Computed values

compound; space group; theory; remark; energy of formation [eV/atom]
tetragonal RuAl2; #139; HSE06; doubtful: it includes the strain energy of another functional's geometry; -0.89